Ba2MgMoO6 (space group P4/mmm), P4/mmm order with 33% unlike pairs; r²SCAN; energy relative to the ordered Fm-3m structure: 181.9 meV per atom
RhPdIn2 (space group No. 123), P4/mmm order with 33% unlike pairs; HSE (remark: doubtful: it includes the strain energy of another functional's geometry); energy relative to the ordered Fm-3m structure: -33.26 meV per atom
Cs2NaScCl6 (space group P4/mmm), P4/mmm order with 33% unlike pairs; r²SCAN; energy relative to the ordered Fm-3m structure: 97.38 meV per atom
Cs2PbHgCl6 (space group No. 123), P4/mmm order with 67% unlike pairs; PBEsol+D3 (remark: doubtful: it includes the strain energy of another functional's geometry); energy relative to the ordered Fm-3m structure: 8.983 meV per atom
Sr6AlGaO2 (space group No. 123), P4/mmm order with 33% unlike pairs; HISS (remark: doubtful: it includes the strain energy of another functional's geometry); energy relative to the ordered Fm-3m structure: -0.259 meV per atom
ZrPt2In (space group No. 123); PET-OMAD-S (machine-learned potential); energy relative to the ordered Fm-3m structure: 129.8 meV per atom
Pd2AuTl (space group No. 123); GGA-PBEsol (remark: doubtful); energy relative to the ordered Fm-3m structure: 33.79 meV per atom
Cs2LiLuI6 (space group P4/mmm), P4/mmm order with 33% unlike pairs; r²SCAN; energy relative to the ordered Fm-3m structure: 61.49 meV per atom
Sr2HgSn (space group P4/mmm), P4/mmm order with 33% unlike pairs; GGA-PBEsol (remark: doubtful); energy relative to the ordered Fm-3m structure: 63.91 meV per atom
ordered Mg0.5Zn0.5Pd (space group No. 123), P4/mmm order with 67% unlike pairs; DFT-LDA (remark: doubtful: it includes the strain energy of another functional's geometry); energy relative to the ordered Fm-3m structure: -13.98 meV per atom
Cs2LuInI6 (space group No. 123), P4/mmm order with 33% unlike pairs; r²SCAN; energy relative to the ordered Fm-3m structure: 84.13 meV per atom
Ba2TiSnO6 (space group No. 123), P4/mmm order with 67% unlike pairs; GGA-PBEsol; energy relative to the ordered Fm-3m structure: 7.597 meV per atom
TiNiCo6 (space group No. 123), P4/mmm order with 33% unlike pairs; GGA-PBEsol; energy relative to the ordered Fm-3m structure: -27.42 meV per atom
TaTiW2 (space group Pm-3m); TPSS (remark: doubtful: it includes the strain energy of another functional's geometry); energy relative to the ordered Fm-3m structure: 9.208 meV per atom
Ir2ZnAl (space group P4/mmm); rVV10 (remark: doubtful: it includes the strain energy of another functional's geometry); energy relative to the ordered Fm-3m structure: 14.81 meV per atom
Ba2UCrO6 (space group P4/mmm), P4/mmm order with 33% unlike pairs; HSE (remark: doubtful: it includes the strain energy of another functional's geometry); energy relative to the ordered Fm-3m structure: 63.87 meV per atom